Computed values

When the reaction GeH4(g) → GeH3* + H* (dissociative adsorption) at the two atoms of one dimer (bare Si and bare Si) on clean Si(001)-2×1 with a single Ge atom at the nearest non-bonded equivalent surface site (A = 2.36 nm² per surface cell) is calculated with HSE06-D3(BJ)//r2SCAN+rVV10 (remark: r2SCAN+rVV10 missed its lab check on barriers), the E_a from the adsorbed state is 0.47 eV, the saddle-point energy relative to the separated reactants is -0.18 eV, the reverse barrier is 2.25 eV and the overall energy barrier (largest rise from any state to a later one) is 0.47 eV. We ran rev-vdW-DF2//r2SCAN+rVV10 on the reaction C8H11O2Si* + H2 → C8H12O2Si + H* at a full inhibitor layer of trimethoxy(phenyl)silane (bound by SiPh(OMe)3 + H* → SiC8H11O2* + CH4O; 2.1 per nm²) on amorphous SiO2 with 4.1 OH/nm² (A = 1.45 nm² per cell) (remark: r2SCAN+rVV10 missed its lab check on layers' densities and losses; one patch of a glass that a learned potential made; the slab has a lower form) and found that its activation barrier relative to the adsorbed state is 2.52 eV, its E_TS − E(separated reactants) is 2.48 eV, its reaction energy with the products still adsorbed, referenced to the separated reactants is 1.08 eV, its overall reaction energy, separated reactants to separated products is 1.71 eV and its energy cost of desorbing the volatile by-product is 0.63 eV. We ran r2SCAN+rVV10 on the etch step *ReF2 + *F → ReF3(g) (the Re is an adatom, and takes F from the terrace) on Re(0001) bearing 3.8 terrace F per nm² (surface area of 1.05 nm² per cell) (remark: not checked against measurements) and found that its reaction barrier is 0.71 eV. We ran rev-vdW-DF2//r2SCAN+rVV10 on the reaction SiHCl3(g) + H* → SiHCl2* + HCl(g) (exchange with a surface group; the two bonds swap partners) at a surface Si atom on H-covered Si(111) (1.15 nm² cell) (remark: not checked against measurements) and found that its activation energy E_a measured from the adsorbed state is 2.03 eV, its relative energy of the TS (separated reactants = 0) is 1.76 eV, its transition-state energy relative to the adsorbed products is 1.48 eV and its effective activation barrier E_eff (maximum height of any state above any preceding state, desorption included) is 2.03 eV. We ran HSE06-D3(BJ)//r2SCAN+rVV10 on the reaction OH* + AcOH → OAc* + H2O (AcOH = acetic acid) on amorphous HfO2 with 6.7 OH/nm² (A = 1.19 nm² per cell) (remark: r2SCAN+rVV10 missed its lab check on barriers; one patch of a glass that a learned potential made) and found that its activation barrier relative to the adsorbed state is 0.21 eV and its E_TS − E(separated reactants) is -1.10 eV. When the reaction O-H* + Si2H6 → O-SiH3* + SiH4 (first ligand exchange) on hydroxylated α-Al2O3(0001), with 15.3 bridging OH per nm² (1.37 nm² cell) is calculated with ωB97M-V//r2SCAN+rVV10 (remark: r2SCAN+rVV10 missed its lab check on barriers; a lower path may exist), the E_a from the adsorbed state is 1.51 eV, the saddle-point energy relative to the separated reactants is 1.07 eV, the barrier for the back reaction of the adsorbed products is 0.90 eV and the ΔE‡_overall, largest rise from any state to a subsequent one, desorption step included is 1.51 eV. When the reaction O-H* + HfCl4 → O-HfCl3* + HCl (first ligand exchange) on hydroxylated m-ZrO2(-111) with 4.5 bridging OH groups per nm² (A = 1.33 nm² per surface cell) is calculated with RPBE//r2SCAN+rVV10 (remark: r2SCAN+rVV10 missed its lab check on barriers; a more strongly bound state lies off this path), the E_a from the adsorbed state is 1.07 eV. We ran ωB97M-V//r2SCAN+rVV10 on the reaction F* + H* → HF(g) (recombinative desorption) at an atom of a step's edge and a top atom bonded to it (Si-F and C-H) on bilayer-stepped 4H-SiC(000-1), otherwise H-saturated (A = 2.62 nm² per surface cell) (remark: r2SCAN+rVV10 missed its lab check on barriers; the saddle may be that of another motion) and found that its energy barrier is 4.21 eV, its barrier for the back reaction of the adsorbed products is 0.01 eV and its ΔE‡_overall, largest rise from any state to a subsequent one, desorption step included is 4.49 eV. We ran HSE06-D3(BJ)//r2SCAN+rVV10 on the reaction Sn (second layer) + Ge (top layer) → Sn (top layer) + Ge (second layer) (direct exchange between the top two layers; the two bonded atoms swap places directly, with no adatom or vacancy to help) on clean Ge-terminated Si(001)-(2×1) (A = 2.36 nm² per surface cell) (remark: not checked against measurements; a bare dimer is flat rather than buckled in some state) and found that its energy barrier is 1.28 eV, its reverse barrier is 1.51 eV and its overall energy barrier (largest rise from any state to a later one) is 1.28 eV. We ran RPBE//r2SCAN+rVV10 on the reaction MoO2Cl2 → MoCl* + O* + O* + Cl* (in which further bonds part too) on bare (110) face of tungsten (A = 1.13 nm² per cell) (remark: r2SCAN+rVV10 missed its lab check on barriers; a higher saddle may lie on the way; a lower path may exist; other bonds change too; the adsorbed molecule has a nearly broken bond) and found that its activation barrier relative to the adsorbed state is 0.34 eV. We ran r2SCAN+rVV10 on the reaction Ge-H* + SnCl4 → Ge-Cl* + SnHCl3 on H-passivated Ge(100)-2×1 with each dimer atom bonded to one H (A = 1.28 nm² per cell) (remark: this method missed its lab check on barriers) and found that its activation barrier relative to the adsorbed state is 0.88 eV and its E_TS − E(separated reactants) is 0.43 eV. We ran rev-vdW-DF2//r2SCAN+rVV10 on the reaction Mo(C6H6)2 → C12H11Mo* + H* (by C-H scission) at a full inhibitor layer of (dimethylamino)trimethylsilane (bound by SiMe3(NMe2) → SiC5H14N* + ½ H2; 2.0 per nm²), less one molecule per cell, on bare Mo(110) (1.54 nm² cell) (remark: not checked against measurements) and found that its activation barrier relative to the adsorbed state is 0.12 eV.